Calculated properties

the reaction SiClI* → SiCl* + I* on Si-terminated IrSi(011) (axes b < a < c) | RPBE//rev-vdW-DF2 (remark: no saddle, as the path falls straight to the products) | forward barrier on the proposed reaction coordinate, measured from the adsorbed reactant 0.30 eV
wurtzite AlN, substitutional molybdenum impurity at the aluminum site (MoAl), charge state +3, free-carrier scattering neglected, defect concentration 1 × 10²⁰ cm⁻³, directionally averaged | HSE06 (partly with r2SCAN force constants) + T-matrix and Boltzmann transport (remark: the same calculation in r2SCAN missed its lab check on dopants that give free carriers; the defect's scattering is probably a little low; from a small supercell, whose images affect the defect strongly) | κ_lat at 300 K with the defect modeled as a pure force-constant perturbation 200 W/(m·K)
gas-phase reaction GeH2(PH3) → GeH2 + PH3 | a collision-limit estimate on CCSD(T)//PBE0-D3(BJ) (remark: not checked against measurements) | log10 k∞ (s⁻¹), upper bound, 200 °C 7.9 | log10 k∞ (s⁻¹), upper bound, 300 °C 9.4 | log10 k∞ (s⁻¹), upper bound, 400 °C 10.4
adsorbed rhodium cluster of 2 atoms on single-layer MoSe2 | r2SCAN+rVV10 (remark: this method missed its lab check; reactions weren't searched for, so a lower one may exist) | energy of the surface-bond-breaking configuration relative to the lowest-energy intact configuration -0.89 eV
a-SiO2 surface, OH coverage 4.1 nm⁻², etch step (*O)3Si(OH) + HCl(g) → (*O)2SiCl(OH) + *OH (HCl breaking the Si-O back bond), initial d(Si–O) = 1.59, 1.61, 1.64, 1.65 Å at one Si site, 1.45 nm² supercell | ωB97M-V//r2SCAN+rVV10 (remark: not checked against measurements; one patch of a glass that a learned potential made; one site of one small amorphous model; the surface is metastable, as it has a lower form) | pre-reaction adsorption energy, negative for a bound state -0.41 eV | reaction energy from the separated reactants to the product 0.54 eV | energy change of reaction from isolated reactants to product, best site found -0.66 eV
aluminum–yttrium co-doped tetragonal Hf0.5Zr0.5O2 (P42/nmc), on 3.12% and 3.12% of cation sites respectively, with 1.56% of O sites vacant as compensation, zero stress, one Hf15Zr15AlYO63 special quasirandom structure (SQS) | DFT-r2SCAN (remark: not checked against measurements) | theoretical band-gap energy (counting any defect levels) 4.63 eV
C in place of one Sc atom in the top plane of the Sc-terminated ScSi(010) surface, axes c < a < b, C relaxes off the site | r2SCAN+rVV10 on rescaled rev-vdW-DF2 geometries (remark: the same calculation in rev-vdW-DF2 missed its lab check on pure metals) | ΔE_sub for C replacing Sc, with μ(C) = E(CH4, gas) − 2 E(H2, gas) and μ(Sc) = E(solid Sc) per atom 4.91 eV
Ru(0001) with an adlayer of Cl atoms, surface cell area 1.02 nm² | RPBE//rev-vdW-DF2 | average formation energy per adsorbate at a coverage of 8.8 nm⁻², relative to gas-phase Cl2 -1.64 eV | average formation energy per adsorbate at a coverage of 10.8 nm⁻², relative to gas-phase Cl2 -1.32 eV | average formation energy per adsorbate at a coverage of 11.8 nm⁻², relative to gas-phase Cl2 -1.22 eV